DFT results

We ran r2SCAN+rVV10 on orthorhombic SrLa$_3$Te$_4$ [Cmmm] and found that its elastic tensor component C$_{44}$ is 14.2 GPa, its elastic tensor component C$_{55}$ is 63.9 GPa and its elastic tensor component C$_{66}$ is 14.3 GPa.
We ran r2SCAN on tetragonal Mg$_3$FePd$_{12}$ [P4/mmm] and found that its magnetization M is 0.30 Bohr magnetons per atom.